formula	space group	case	functional	remark	E_surf [J m-2]	experimental value
CdAs	Pbca	(001) surface, 12.3 Å film	GGA-PBE	-	0.34	-
Ta3Ge2Si4	C2	(001) face, 20.0 Å slab	GGA-PBE	-	1.98	-
Al5Mo	P6_322	(10-10) face, 4.2 Å slab	MACE-MPA-0 (machine-learned potential)	-	1.84	-
FeCo2Ni3	P4mm	(110) surface, 3.5 Å film	AM05	doubtful: it includes the strain energy of another functional's geometry	3.00	-
B1 KF	-	(001) face, 10.6 Å slab	GGA-PBEsol	-	0.19	-
ordered In0.25Ga0.75P0.5As0.5	Cm	(010) face, 10.0 Å slab	GGA-PBEsol	-	0.72	-
TlAuSe2	I-4m2	(100) face, 9.1 Å slab	DFT-LDA	doubtful: it includes the strain energy of another functional's geometry	0.18	-
SnMgO2	P2_1/m	(010) face, 3.5 Å slab	DFT-LDA	doubtful: it includes the strain energy of another functional's geometry	0.91	-
TiO2-II	Pbcn	(001) surface, 4.9 Å film	DFT-LDA	-	1.35	TiO2 (rutile, P42/mnm): mean surface energy 2.2 J/m² (calorimetry)
Al5Cu2Ni2Pt	P3m1	(11-20) face, 6.0 Å slab	GGA-PBE	doubtful: it includes the strain energy of another functional's geometry	1.54	-
Pt2Mo-type Ni2V	-	(010) face, 7.0 Å slab	MEAM (force field)	-	2.53	-
w-BN	P63mc	(11-20) surface, 6.4 Å film	GGA-PBE	-	2.19	-
C38-type AlMnGe	-	(100) face, 5.8 Å slab	MACE-MPA-0 (machine-learned potential)	-	1.40	-
L10 CoNi	P4/mmm	(110) surface, 5.1 Å film	MEAM (force field)	-	1.98	-
TiNbB2	Amm2	(010) surface, 8.2 Å film	GGA-PBE	-	3.51	-
Te8S	C2	(100) face, 14.7 Å slab	GGA-PBE	doubtful: it includes the strain energy of another functional's geometry	0.19	-
Ni	-	(311) face, 5.2 Å slab	DFT-LDA	-	2.97	Ni (Fm-3m): mean surface energy 2.28 J/m² (solid-vapor surface)
In6CuAg	C2/m	(110) face, 11.7 Å slab	SevenNet-l3i5 (machine-learned potential)	-	0.27	-
Hf2CN	P-3m1	(10-10) face, 5.5 Å slab	r²SCAN	doubtful: it includes the strain energy of another functional's geometry	2.62	-
Al2Ni	C2/m	(100) face, 18.9 Å slab	PET-OMat-S (machine-learned potential)	-	1.39	-
BaSi	Cmcm	(001) face, 8.3 Å slab	MACE-MPA-0 (machine-learned potential)	-	0.47	-
BiIn	F-43m	(110) face, 9.7 Å slab	PET-OMat-S (machine-learned potential)	-	0.24	-
ordered Cd0.5Zn0.5Se	P3m1	(11-20) face, 4.2 Å slab	PET-OMAD-S (machine-learned potential)	-	0.27	-
α-WSi2	-	(001) face, 3.9 Å slab	PW91	doubtful: it includes the strain energy of another functional's geometry	2.30	-
B2 AlCo	Pm-3m	(110) face, 6.0 Å slab	DFT-LDA	doubtful: it includes the strain energy of another functional's geometry	2.74	-
Ni2PtCo2	R3m	(11-20) face, 3.9 Å slab	GGA-PBEsol	-	2.49	-
wurtzite-derived ZnSiN2	-	(100) face, 10.5 Å slab	DFT-LDA	doubtful: it includes the strain energy of another functional's geometry	2.46	-
C40 NbSi2	P6_422	(0001) face, 13.1 Å slab	revPBE	doubtful: it includes the strain energy of another functional's geometry	2.11	-
Ga2InPSb2	I-4m2	(100) face, 8.5 Å slab	PET-OMat-S (machine-learned potential)	-	0.39	-
MoTaCN	P3m1	(11-20) face, 5.9 Å slab	SevenNet-l3i5 (machine-learned potential)	-	1.57	-
ZnNaSb	P4/nmm	(100) face, 11.0 Å slab	GGA-PBEsol	-	0.43	-
MnV2	P-3m1	(0001) face, 7.8 Å slab	DFT-LDA	doubtful: it includes the strain energy of another functional's geometry	3.24	-